When In₄NAs₃ (Pmm2, orthorhombic) ((010) plane strained biaxially by -1%) is calculated with DFT-LDA, the lattice parameter a is 4.013 Å, the length of lattice vector b is 8.287 Å, the length of lattice vector c is 5.640 Å, the ρ is 6.180 g/cm³, the avg. NN distance rNN is 2.376 Å and the smallest first-neighbour distance of arsenic is 2.555 Å.
When Ge₁₅Si (Pm, monoclinic) (1 GPa) is calculated with GGA-PBEsol, the lattice parameter a is 6.887 Å, the length of lattice vector b is 3.989 Å, the length of lattice vector c is 13.06 Å, the ρ is 5.171 g/cm³, the avg. NN distance rNN is 2.434 Å and the smallest first-neighbour distance of silicon is 2.406 Å.
When W₂MoO₉ (tungsten molybdenum oxide) (Cmmm, orthorhombic) (uniaxial strain ε = -0.75% along [010]) is calculated with GGA-PBE, the lattice parameter a is 7.472 Å, the length of lattice vector b is 12.79 Å, the length of lattice vector c is 3.831 Å, the ρ is 5.510 g/cm³, the avg. NN distance rNN is 1.912 Å and the smallest first-neighbour distance of oxygen is 1.904 Å.
When WMoTe₄ (tungsten molybdenum telluride) (P6̄m2, hexagonal) (4 GPa) is calculated with rev-vdW-DF2, the lattice parameter a is 3.474 Å, the length of lattice vector c is 13.50 Å, the ρ is 9.298 g/cm³, the avg. NN distance rNN is 2.714 Å and the average Te-site bond length (3 nearest neighbors) is 2.714 Å.
When PbZnSe₂ (lead zinc selenide) (P6̄m2, hexagonal) is calculated with r2SCAN+rVV10, the lattice parameter a is 4.026 Å, the length of lattice vector c is 17.50 Å, the ρ is 5.821 g/cm³ and the avg. NN distance rNN is 2.580 Å.
We ran GGA-PBEsol on In₄As₃Sb (Amm2, orthorhombic) ((001) plane strained biaxially by -1.5%) and found that its lattice parameter a is 4.318 Å, its length of lattice vector b is 8.645 Å, its length of lattice vector c is 12.60 Å, its ρ is 5.687 g/cm³, its avg. NN distance rNN is 2.649 Å and its smallest first-neighbour distance of arsenic is 2.616 Å.
When In3P2Sb (Imm2) is calculated with GGA-PBEsol, the lattice parameter a is 4.300 Å, the length of lattice vector b is 12.91 Å, the length of lattice vector c is 6.087 Å, the ρ is 5.188 g/cm³, the avg. NN distance rNN is 2.588 Å and the smallest first-neighbour distance of phosphorus is 2.551 Å.
We ran GGA-PBEsol on intermetallic Zr₃Cu₂Zn (Fd3̄m, cubic) (3 GPa) and found that its lattice parameter a is 11.65 Å, its ρ is 7.839 g/cm³, its avg. NN distance rNN is 2.658 Å, its smallest first-neighbour distance of zirconium is 2.816 Å, its distance from zirconium to the furthest atom in its first coordination sphere is 3.241 Å and its relative change in volume ΔV/V0 is -2.212 %.
We ran GGA-PBEsol on TiMoN2 (P-6) (+1.5% biaxial strain in the (0001) plane) and found that its lattice parameter a is 5.135 Å, its length of lattice vector c is 5.497 Å, its ρ is 6.818 g/cm³, its avg. NN distance rNN is 2.023 Å, its smallest first-neighbour distance of nitrogen is 1.983 Å and its distance from nitrogen to the furthest atom in its first coordination sphere is 2.109 Å.
We ran DFT-LDA on cubic CsTlCl3 (Fm-3m) (-3% uniaxial strain along [111]) and found that its lattice parameter a is 10.80 Å, its ρ is 4.680 g/cm³, its avg. NN distance rNN is 2.827 Å, its smallest first-neighbour distance of cesium is 3.708 Å, its distance from cesium to the furthest atom in its first coordination sphere is 3.877 Å and its average strain perpendicular to the loading direction is 1.357 %.
When SnSi₇ (tin silicide) (P3m1, trigonal) is calculated with GGA-PBEsol, the lattice parameter a is 3.914 Å, the length of lattice vector c is 13.01 Å, the ρ is 3.035 g/cm³, the avg. NN distance rNN is 2.383 Å, the smallest first-neighbour distance of tin is 2.503 Å and the distance from tin to the furthest atom in its first coordination sphere is 2.586 Å.
When IrCoSi₂ (iridium cobalt silicide) (P2₁, monoclinic) (uniaxial strain ε = -1.2% along [001]) is calculated with GGA-PBE, the lattice parameter a is 4.623 Å, the length of lattice vector b is 4.651 Å, the length of lattice vector c is 4.570 Å, the ρ is 10.39 g/cm³, the avg. NN distance rNN is 2.369 Å and the smallest first-neighbour distance of silicon is 2.332 Å.